Computed values

r2SCAN+rVV10 predicts that Se substituting for S in LuSBr (space group Pmmn) (1 in 8) has a computed largest spacing between adjacent energy levels near the Fermi level of 3.041 eV and a computed HOMO-LUMO gap of 3.041 eV.